Calculated properties

Formula & System & Method & Remark & Result \\
\hline
intralayer interstitial W in free-standing monolayer WTe₂ (2H phase) & - & r²SCAN+rVV10 & - & lowest-energy charge state for a mid-gap Fermi level 0.00 e \\
low-cristobalite SiO₂ (101) facet carrying trimethylsilyloxy groups at 2.4/nm² and OH at 2.4/nm² & C atom (in C7H6O; bonded to H and 2 C; one of 5 alike) of reacted benzaldehyde (turned into C8H9O (with CH3 from the slab, on Si)), coverage = 0.61/nm2 & PBEsol ΔSCF on r²SCAN+rVV10 geometries & its lab check passed, but had no case like this; one of several forms of this termination; other products may be lower & C 1s core ionization energy (relative to the vacuum level of the surface with no adsorbate, calibrated using one experimental peak) 289.14 eV \\
perovskite SrHfO3 & stress-free, space group Pnma, pseudocubic axes a ≤ b ≤ c, single domain at 0 K and fixed strain & r²SCAN+rVV10 with PBEsol's Born charges and ε∞ & not checked against measurements & effective k value along a over ±1 MV/cm 28.1; dielectric polarisation induced along a by a 1 MV cm⁻¹ field 2.40 μC/cm2; stored energy density at 1 MV/cm along a 1.20 J/cm³ \\
Si₃N₄/GaN stack with interfaces on the polar GaN faces & N atom (bonded to 2 Si at 1.75 to 1.78 Å and 1 Ga at 1.98 Å; 2.7 Å from the defect's centre; 1.3 Å into the amorphous Si3N4 from the interface at the Ga face (0001) of GaN) at an N vacancy (charge -1; 1.5 Å into the amorphous Si3N4 from the interface at the Ga face (0001) of GaN) in a stack & r²SCAN ΔSCF on HSE06 geometries & atoms' shifts narrowly missed their lab check; one small model of the interface; a bond of the stack has broken & change in the same atom's N 1s binding energy on introducing the defect -2.22 eV \\
the gas-phase dissociative ionization e⁻ + RuMe(CO)2 → RuMe(CO)⁺ + CO + 2 e⁻ & - & PBE0-D3(BJ)//ωB97X-D3(BJ) & not checked against measurements & 0 K thermochemical threshold energy 9.28 eV \\
a free-standing (001) film of 8 cation layers cut from monoclinic (P21/c) HfO2 & in-plane lattice relaxed, with areas as cut, bare & HSE06 on r²SCAN+rVV10 geometries & not checked against measurements; the k-mesh can miss a band edge & electron affinity (EA) based on the bulk conduction band edge, averaged over the top and bottom surfaces 3.01 eV \\
silicon (111), monolayer hydrogen-terminated (one H per top Si atom), after 0.9 H per nm² are replaced by fluorine & reaction H(surface) + HF(g) → F(surface) + H2(g), 1.15 nm² surface cell & RPBE//r²SCAN+rVV10 & r2SCAN+rVV10 missed its lab check on metals & average reaction energy from zero to this coverage -0.85 eV \\
α-AlF3(01-12) with one added AlF3 unit & reaction Al* + 3 F* + 2 NMe3(g) → AlF3(NMe3)2(g) at the added Al atom (originally bonded to 5 F), 1.92 nm² cell & ωB97M-V//r²SCAN+rVV10 & not checked against measurements & overall reaction energy, normalized per atom removed 0.21 eV \\
the gas-phase ion-pair formation e⁻ + V(OMe)4 → V(OMe)3⁺ + OCH3⁻ + e⁻ & - & PBE0-D3(BJ)//ωB97X-D3(BJ) & not checked against measurements & 0 K thermochemical threshold energy 8.57 eV \\
dissociative ionization of gaseous Hf(NCO)₂ by electron impact to give Hf(NCO) + NCO⁺ + 2 e⁻ & - & r²SCAN-D4//ωB97X-D3(BJ) & not checked against measurements & 0 K thermochemical threshold energy 17.14 eV \\
porous OSG (SiCOH) with CH3/Si = 2/3 (Si₂₇C₁₈O₄₅H₅₄ cell) & one CO molecule, bottleneck geometry for a single cell: centre to nearest atom of the empty glass 3.02 Å, shortest guest–glass separation O···H 2.97 Å & rev-vdW-DF2 on r²SCAN+rVV10 geometries & not checked against measurements; the glass is a bond-switching model; a lower path may be missing; the top is approximate, as no saddle converged & activation energy of permeability (peak of the lowest-barrier path across the glass, gas-phase reference) -0.11 eV; overall diffusion barrier along the optimal minimum-energy path (MEP) through the glass, referenced to the lowest-energy site 0.10 eV \\
zinc-blende AlSb & Mo dopant on an Al site & hybrid DFT (HSE06) & - & r_min(Mo–Sb), charge state q = +1 2.68 angstrom; Mo displacement from the ideal lattice site, charge state +1 0.12 angstrom; r_min(Mo–Sb), charge state q = 0 2.70 angstrom; Mo displacement from the ideal lattice site, charge state 0 0.08 angstrom; r_min(Mo–Sb), charge state q = -1 2.71 angstrom; Mo displacement from the ideal lattice site, charge state -1 0.01 angstrom \\